Formula, Symmetry, Method, K0 [GPa]
HfZr3NbN5, "Imm2, No. 44", SevenNet-l3i5 (machine-learned potential), 264
MgLaZnIn, F-43m, MACE-MPA-0 (machine-learned potential), 46